With HSE06, we obtain for the H-decorated C_O defect in the near-interface region of a-Al$_2$O$_3$ on bixbyite In$_2$O$_3$(001) (depth into In$_2$O$_3$ (bixbyite) from interface 1: 2.5 Å) (remark: one site in one model; includes a wider rearrangement of the stack; the passivant doesn't stay bonded at the defect; its depth differs with its charge; not checked against measurements) a binding energy (positive if bound) relative to interstitial H 7.3 Å into the bixbyite In2O3 (Fermi level at the CBM of bixbyite In2O3) of 0.03 eV.